Computed values

r2SCAN meta-GGA gives the (110) surface of HfPd2Ag in P4/mmm (7.2 Å film) (remark: doubtful) a density of states within about 0.2 eV of the Fermi level of 0.420 states/eV per atom.